Calculations on NbAl3 [I4/mmm] (D022 structure, under a constant hydrostatic tension of 2 GPa, in tension along [001], other stresses relaxed, stress and strain counted from the hydrostatic state) with r2SCAN (remark: past the first instability in r2SCAN) yield a shortest Nb–Al bond length at peak stress among bonds present in the unstrained crystal of 2.69 Å, a longest Nb-Al distance at maximum stress among pairs that are neighbours in the undeformed lattice of 3.30 Å, a shortest Al–Al bond length at peak stress among bonds present in the unstrained crystal of 2.69 Å and a largest separation of initially neighboring aluminum atoms at the highest stress reached of 3.30 Å.